First-principles data

DFT-r2SCAN run on CsRbAsP2 [Fmmm] finished: magnetization M = 0.00 Bohr magnetons per atom
DFT-r2SCAN run on PtCuBe2 [I4/mmm] finished: density = 10.80 g/cm³, E_compound − E_competing phases = 25 meV/atom, DOS(E_F) = 0.29 per eV per atom
DFT-r2SCAN run on niobium dioxide [P21/c] finished: clamped-ion dielectric permittivity ε(∞) = 11.05 [observed: NbO2 (low-temperature phase (distorted rutile), I41/a): electronic permittivity = 7.2 (in the basal plane, 298 K, IR reflectance oscillator fit)]
DFT-r2SCAN run on BiPtS [P213] finished: magnetization M = 0.00 Bohr magnetons per atom
DFT-r2SCAN run on aluminum monotelluride [P63/mmc] finished: m_e* = 0.45 m0
DFT-r2SCAN run on N2 Ti1 Zr1 [R-3m] finished: density = 6.43 g/cm³, cohesive energy per atom = 6.87 eV/atom, DOS(E_F) = 0.40 per eV per atom
DFT-r2SCAN run on Ca1 Mn2 N2 [P-3m1] finished: m_h* along the heaviest direction = 2.60 m0, splitting between the top two valence bands at the VBM = 0.00 eV, smallest vertical gap to the next band up among states near the conduction band edge = 1.14 eV, smallest energy separation to the next band among states near the valence band maximum = 0.00 eV
r²SCAN, for the best-conducting or the mean polarisation run on Ca1 Se2 Y1 [P4/mmm] finished: lowest plasmon energy (best-conducting or mean polarization) = 2.03 eV
DFT-HSE06 run on RbPtH [P4/mmm] finished: calculated lowest direct bandgap = 1.79 eV
DFT-r2SCAN run on ScTiN [R-3m] finished: density = 4.21 g/cm³, E_compound − E_competing phases = 71 meV/atom, cohesive energy per atom = 5.89 eV/atom, DOS(E_F) = 0.58 per eV per atom
DFT-r2SCAN run on Ni1 O2 Sr1 [Cmcm] finished: formation enthalpy = -2.04 eV/atom
DFT-r2SCAN run on inverse perovskite La3InO finished: volume per atom = 26.3 A^3/atom